DFT results

Task: estimate the r²SCAN result for Mo3ZrSe8 (space group P-3m1, No. 164) (in the Hf3ZrSe8 lattice).
Answer: DOS within ~0.4 eV of EF 0.502 states/eV per atom, electron spin polarization in an energy window around EF 90.71 % and max. atomic spin moment ms 1.937 μB

Task: estimate the HISS result for ZrScAg8 (space group P4/m, No. 83).
Answer: DOS within ~0.4 eV of EF 0.212 states/eV per atom and Γ-point frequency of the computational cell's topmost phonon branch 211.0 1/cm

Q: What does r²SCAN give for TiNbWAl (space group I-4m2, No. 119)?
A: The DOS within ~0.4 eV of EF is 0.566 states/eV per atom.

Task: estimate the r²SCAN result for rock-salt AlAs (space group Fm-3m).
Answer: DOS within ~0.4 eV of EF 0.353 states/eV per atom

Task: estimate the LAK result for NaLi2O9 (space group Imm2, No. 44).
Answer: DOS within ~0.4 eV of EF 0.249 states/eV per atom

Task: estimate the HSE result for Ni3Bi (space group Fmmm, No. 69) (remark: doubtful: it relaxed to a cell whose proportions differ from the given one's by over 8%).
Answer: DOS within ~0.4 eV of EF 0.508 states/eV per atom and Γ-point frequency of the computational cell's topmost phonon branch 228.9 1/cm

Task: estimate the optB88-vdW result for B1 InAs.
Answer: DOS within ~0.4 eV of EF 0.571 states/eV per atom and Γ-point frequency of the computational cell's topmost phonon branch 157.1 1/cm

Q: What does PBEsol+SOC give for Ca3LaFe4C4 (space group I4mm, No. 107)?
A: The DOS within ~0.4 eV of EF is 0.768 states/eV per atom.

Task: estimate the HSE result for Lu6Pb3O2 (space group I4/mmm) (on the lattice of La6Pb3O2) (remark: doubtful: a control may not isolate what it is meant to, or may not be quite as described).
Answer: DOS within ~0.4 eV of EF 0.468 states/eV per atom

Q: What does HSE12s+SOC give for In7Pb2 (space group P-31m, No. 162)?
A: The DOS within ~0.4 eV of EF is 0.438 states/eV per atom.

Q: What does LDA give for CaTaO3 (space group Imma, No. 74)?
A: The DOS within ~0.4 eV of EF is 0.307 states/eV per atom.

Task: estimate the LDA result for La3ZnN (space group P4/mmm, No. 123).
Answer: DOS within ~0.4 eV of EF 0.793 states/eV per atom

Task: estimate the vdW-DF-cx result for C4Nb7Mo (space group P3m1, No. 156).
Answer: DOS within ~0.4 eV of EF 0.494 states/eV per atom

Task: estimate the HSE03 result for Pd5Pb7 (space group I4mm, No. 107) (in the Pd5Sn7 lattice).
Answer: DOS within ~0.4 eV of EF 0.365 states/eV per atom

Task: estimate the HSE12+SOC result for MoSi2C3 (space group P63mc, No. 186).
Answer: DOS within ~0.4 eV of EF 0.170 states/eV per atom

Task: estimate the r²SCAN result for CoPt2Cu3 (space group Cmcm, No. 63).
Answer: DOS within ~0.4 eV of EF 0.586 states/eV per atom, electron spin polarization in an energy window around EF -31.88 % and max. atomic spin moment ms 2.109 μB

Q: What does optB86b-vdW+U give for Y3Ag2Al (space group P4/mmm, No. 123)?
A: The DOS within ~0.4 eV of EF is 0.759 states/eV per atom.

Q: What does vdW-DF3-opt2 give for BeAu2GeO4 (space group I-4, No. 82)?
A: The DOS within ~0.4 eV of EF is 0.504 states/eV per atom.

Q: What does r²SCAN give for PdAuZn10 (space group C2/m, No. 12)?
A: The DOS within ~0.4 eV of EF is 0.210 states/eV per atom.

Task: estimate the WC result for Zr6Ti4AgPd (space group I4/mmm, No. 139).
Answer: DOS within ~0.4 eV of EF 1.169 states/eV per atom

Q: What does optB86b-vdW give for HfTa5N6 (space group P-6m2, No. 187) (in the HfZr5N6 lattice)?
A: The DOS within ~0.4 eV of EF is 0.315 states/eV per atom.

Q: What does TM give for Nb3W3Mo3Mn2Fe (space group Imm2, No. 44)?
A: The DOS within ~0.4 eV of EF is 0.618 states/eV per atom, the electron spin polarization in an energy window around EF is 17.65 % and the max. atomic spin moment ms is 1.541 μB.

Task: estimate the LDA result for SnZr3STe7 (space group P3m1, No. 156) (-3.6% (0001) biaxial strain).
Answer: DOS within ~0.4 eV of EF 0.422 states/eV per atom

Task: estimate the HSE result for Ti2WNi (space group Immm, No. 71).
Answer: DOS within ~0.4 eV of EF 0.401 states/eV per atom